DFT-r2SCAN gives V-doped 4H-SiC (P6₃mc, 1.3×10²¹ cm⁻³, 2.78% of C sites substituted) (ordered neutral dopants, h site next to 4 Si, undoped-host r2SCAN lattice, site symmetry Cs, no SOC) (remark: not checked against measurements; another form is close in energy, and other methods may prefer it) a calculated average energy of the third-lowest majority-channel gap-state band above the VB edge of 1.47 eV, a calculated bottom of the third-lowest majority-spin impurity band in the gap (above the valence band edge) of 1.21 eV, a calculated top of the third-lowest majority-spin impurity band in the gap (above the valence band edge) of 1.61 eV, a band filling of the third-lowest majority-spin defect band in the gap of 100 %, a share on V of the third-lowest majority-spin impurity band in the gap of 69 % and a share on V's neighbors of the third-lowest majority-spin impurity band in the gap of 9 %.
PBEsol ΔSCF on r2SCAN+rVV10 geometries gives a Ru atom (in a molecule with no bond to the surface; bonded to 7 C) of intact adsorbed tricarbonyl(1,3-cyclohexadiene)ruthenium on hydroxylated α-Al2O3(0001), with 15.3 bridging OH per nm² (coverage 0.73 per nm²) (remark: its lab check passed, but had no case like this; its calibration, in a metal, may not carry over; less sure for a transition metal in a compound) a Ru 3d5/2 core ionization energy (relative to the vacuum level of the surface with no adsorbate, calibrated using one experimental peak) of 286.36 eV.
optB88-vdW//rev-vdW-DF2 predicts that the SiH3N(CH3)2* → SiH2N(CH3)2* + H* step on Si-terminated t-MoSi2(112) at a (CH3)3CN precoverage of 2.4 nm⁻² (slab cell with a surface area of 1.65 nm²) (remark: the same calculation in rev-vdW-DF2 missed its lab check on clean surfaces' barriers; it binds differently on the clean surface; the clean surface's cell may differ in width) has a coverage-induced shift of the transition-state energy from its clean-surface value, both relative to the gas phase of 1.55 eV.
r2SCAN+rVV10 predicts that the band of the bend of OH bonded to Ga (mixed with the bend of OH bonded to two Zn; one mode per cell) at the reacting site after the step O-H* + O-ZnEt* → (O)2Zn* + C2H6 (earlier: ZnEt2 binds at O-H and loses Et as C2H6) on a-InGaZnO4 with 6.9 surface OH sites per nm² (1.2 nm² per periodic cell) (remark: not checked against measurements; one small patch, and a learned potential made the glass; the product may have lower forms) has an infrared band strength per cell for out-of-plane polarisation of 5.9 km/mol.